crystal, system, method, lowest Wiberg bond order from Mo to the ligand's O, highest Wiberg bond order from Mo to the ligand's O, Wiberg bond order from Mo to oxo, lowest Wiberg bond order from Mo to water, highest Wiberg bond order from Mo to water
water-solvated [MoO(O2)2(H2O)2] complex, "distorted pentagonal bipyramidal, singlet, ligand bound by 4 O; ligand, in any protonation state: peroxide", ωB97M-V/SMD//B3LYP-D4 with no outer waters, 0.71, 0.75, 1.89, 0.17, 0.29